{"formula": "lithium hafnium arsenide (Li2HfAs2)", "sg": "P-3m1, trigonal", "xc": "HSEsol", "magnetic moment per atom [Bohr magnetons per atom]": 0.00}
{"formula": "schafarzikite-type MgSb2O4", "xc": "HSE06 hybrid DFT", "theoretical Eg^dir [eV]": 3.34}
{"formula": "lithium magnesium telluride (Li7MgTe2)", "sg": "R3m, rhombohedral", "xc": "r2SCAN+rVV10", "magnetic moment per atom [Bohr magnetons per atom]": 0.00}
{"formula": "cesium thallium silver iodide (CsTlAg2I4)", "sg": "P4/mcc, tetragonal", "xc": "r2SCAN+rVV10", "formation energy [eV/atom]": -0.77}
{"formula": "rubidium praseodymium oxide (RbPrO2)", "sg": "R-3m, rhombohedral", "xc": "r2SCAN+rVV10", "bulk elastic modulus [GPa]": 78}
{"formula": "magnesium gold oxide (MgAu2O4)", "sg": "I4_1, tetragonal", "case": "gap: own, wavelength: 193, period: 100, width: 30, height: 150", "xc": "r2SCAN, with independent particles", "optical constant n of the film at a wavelength of 193 nm": 1.77, "extinction coefficient κ of the film at a wavelength of 193 nm": 1.51}
{"formula": "hafnium tin oxide (Hf6Sn2O)", "sg": "Fm-3m, cubic", "xc": "r2SCAN meta-GGA", "volumetric mass density [g cm⁻³]": 12.62, "formation energy with respect to competing phases [meV atom⁻¹]": 170, "cohesive energy Ec [eV/atom]": 6.02, "DOS(EF) [per eV per atom]": 1.04}
{"formula": "calcium copper oxide (CaCuO2)", "sg": "Cmcm, orthorhombic", "xc": "HSE06 hybrid DFT", "remark": "without spin-orbit coupling", "hole density-of-states effective mass (HSE06) [m_0]": 3.08, "hole Fermi surface complexity factor (HSE06)": 5.1, "HSE06 hole effective mass along the lightest direction [m_0]": 0.44, "largest eigenvalue of the HSE06 hole effective mass tensor [m_0]": 42.31, "min[E_VB1(k) − E_VB2(k)] for the top two valence bands near the VBM (HSE06) [eV]": 0.03, "assured HSE06 complexity factor for holes": 5.1}